Task: estimate the DFT (r2SCAN) result for AgCuSnTe3 (P21/m) (+0.8% uniaxial strain along [100]).
Answer: computed band gap E<sub>g</sub> 0.00 eV

Q: What does GW (G0W0@PBEsol) give for C<sub>2</sub>H<sub>8</sub>ClNOGe (#2) (on the lattice of C2H8ClNOSi)?
A: The computed band gap E<sub>g</sub> is 6.54 eV.